Computed values

| Formula | Symmetry | Case | Theory | Remark | Result |
|---|---|---|---|---|---|
| InZr₄N₂ | #63 | Cd dopant on an In site, 1 in 4 | GGA-PBEsol | doubtful: it relaxed to a cell whose proportions differ from the given one's by over 8% | D(E) averaged from about 0.4 eV below to about 0.4 eV above EF 0.390 states/eV per atom |
| Ta₄Hf₃C₇ | #12 | neutral missing Ta atom (site 2 of 2), 42-atom cell | AM05 | - | D(E) averaged from about 0.4 eV below to about 0.4 eV above EF 0.214 states/eV per atom |
| YbPt3 | Pm-3m | - | LDA | - | D(E) averaged from about 0.4 eV below to about 0.4 eV above EF 0.736 states/eV per atom |
| SrMgCu2Si2 | P-3m1 | neutral Cu-on-Mg antisite, 24-atom cell | GGA-PBEsol | - | D(E) averaged from about 0.4 eV below to about 0.4 eV above EF 0.402 states/eV per atom |
| Cu₆TiGeSe₈ | #119 | neutral antisite Cu on the Se sublattice (next to 3 Cu and 1 Ge), 32-atom cell | MS1 | - | D(E) averaged from about 0.4 eV below to about 0.4 eV above EF 0.498 states/eV per atom |
| NbHf₂TiO₈ | #1 | neutral missing Hf atom (site 1 of 2), 36-atom cell | r²SCAN | - | D(E) averaged from about 0.4 eV below to about 0.4 eV above EF 0.003 states/eV per atom; net spin magnetisation per cell 1 μB; largest local spin magnetic moment μ_spin 0.535 μB |
| ZrScP₂ | #123 | - | v2-sregTM | - | D(E) averaged from about 0.4 eV below to about 0.4 eV above EF 0.327 states/eV per atom |
| Al₅Ga₃N₇As | #8 | neutral missing Al atom (site 5 of 5), 32-atom cell | GGA-PBEsol | - | D(E) averaged from about 0.4 eV below to about 0.4 eV above EF 0.220 states/eV per atom |
| AgPd₄La₂Sb₃ | #115 | - | HSE | - | D(E) averaged from about 0.4 eV below to about 0.4 eV above EF 0.301 states/eV per atom |
| Al₄CuRu₃ | #47 | - | optPBE-vdW | - | D(E) averaged from about 0.4 eV below to about 0.4 eV above EF 0.312 states/eV per atom |
| MgCu₂Au | #22 | - | r2SCAN+SOC | - | D(E) averaged from about 0.4 eV below to about 0.4 eV above EF 0.291 states/eV per atom |
| Pt₇MgCa₂P₃ | #119 | - | HISS | - | D(E) averaged from about 0.4 eV below to about 0.4 eV above EF 0.222 states/eV per atom |
| D0a Pt₃Nb | - | Au dopant on a Pt site (site 2 of 2), 1 in 24 | GGA-PBEsol | - | D(E) averaged from about 0.4 eV below to about 0.4 eV above EF 0.581 states/eV per atom |
| AuSb₂S₂ | #2 | Cd dopant on an Au site, 1 in 6 | rVV10 | - | D(E) averaged from about 0.4 eV below to about 0.4 eV above EF 0.256 states/eV per atom |
| MnTiTe₄ | #164 | Nb dopant on a Ti site, 1 in 4 | r²SCAN | - | D(E) averaged from about 0.4 eV below to about 0.4 eV above EF 0.499 states/eV per atom; degree of spin polarisation around EF 36.05 %; largest local spin magnetic moment μ_spin 3.631 μB |
| Mg2RhIn3 | Pmma | neutral Mg-on-Rh antisite, 24-atom cell | WC | - | D(E) averaged from about 0.4 eV below to about 0.4 eV above EF 0.320 states/eV per atom |
| Bi₄NiCo₃Zr₄ | #215 | - | HSE | - | D(E) averaged from about 0.4 eV below to about 0.4 eV above EF 0.256 states/eV per atom; excess enthalpy over a mechanical mixture of F4̄3m ZrNiBi and F4̄3m ZrCoBi 1.700 meV/atom |
| NiCaBa₃ | #166 | Zn dopant on a Ni site, 1 in 7 | HSE | - | D(E) averaged from about 0.4 eV below to about 0.4 eV above EF 0.751 states/eV per atom |
| Pt₃Sn₂S₃Se₇ | #156 | - | HSE | - | D(E) averaged from about 0.4 eV below to about 0.4 eV above EF 0.089 states/eV per atom |
| CuSr₂O₂ClBr | #107 | La dopant on a Sr site (site 1 of 2), 1 in 10 | r²SCAN | - | D(E) averaged from about 0.4 eV below to about 0.4 eV above EF 0.103 states/eV per atom |
| Hg₄PoTe₃ | #221 | - | r²SCAN | - | D(E) averaged from about 0.4 eV below to about 0.4 eV above EF 0.521 states/eV per atom; excess enthalpy over a mechanical mixture of Fm3̄m HgPo and Fm3̄m HgTe 4.153 meV/atom |
| Ru2Co | P-3m1 | Fe substituting for Ru, 1 in 18 | HSE12s | - | D(E) averaged from about 0.4 eV below to about 0.4 eV above EF 0.495 states/eV per atom; degree of spin polarisation around EF 3.69 %; largest local spin magnetic moment μ_spin 3.690 μB |
| RhIr₉Nb₂ | #123 | Au dopant on an Ir site (site 2 of 4), 5.56% Au | HSE | - | D(E) averaged from about 0.4 eV below to about 0.4 eV above EF 0.591 states/eV per atom |
| Pt₃CaSi | #107 | neutral missing Si atom, 25-atom cell | HSE | - | D(E) averaged from about 0.4 eV below to about 0.4 eV above EF 0.239 states/eV per atom |